## NbC in Fm-3m, (111) surface, 15.5 Å slab, with a stepped cut in a cell of 6.34 × 6.34 Å at 60°, on one of the slab's two faces, for the C atom 2.32 Å below the outermost atom
DFT-r2SCAN results
remark: r2SCAN probably overstates the clean faces' magnetism; may depend on the slab's thickness
q_Bader: -1.91 e
shortest carbon-niobium distance: 2.25 Å

## aluminium phosphide(111) in F4̄3m, 19.0 Å slab with stepped termination, surface cell a = 7.74 Å, b = 7.74 Å, γ = 60°, one of its two surfaces, outermost Al site
DFT-r2SCAN results
remark: may depend on the slab's thickness
q_Bader: 1.92 e
shortest aluminum-phosphorus distance: 2.307 Å

## cadmium(II) sulfide(111) in F4̄3m, 20.4 Å slab with stepped termination, surface cell a = 8.31 Å, b = 8.31 Å, γ = 60°, one of its two surfaces, S site at depth 0.07 Å from the outermost atom
DFT-r2SCAN results
remark: may depend on the slab's thickness
q_Bader: -0.81 e
shortest sulfur-cadmium distance: 2.444 Å

## zirconium boride(101̄0) in P6/mmm, AlB2-type structure, 16.5 Å slab, with a stepped cut in a cell of 3.17 × 7.10 Å, for the outermost B atom
DFT-r2SCAN results
remark: r2SCAN probably overstates the clean faces' magnetism
q_Bader: -0.76 e
nearest-neighbour B-B distance: 1.666 Å
local magnetic moment: 0.18 μ_B